1. alpha-Ta: PW91 density of electronic states g(E) within roughly 0.2 eV on either side of the Fermi level 1.350 states/eV per atom, mean carrier speed at the Fermi energy 5.934 10⁵ m/s
2. LiPd2Sn (Fm-3m, #225): r²SCAN density of electronic states g(E) within roughly 0.2 eV on either side of the Fermi level 0.380 states/eV per atom, mean carrier speed at the Fermi energy 9.125 10⁵ m/s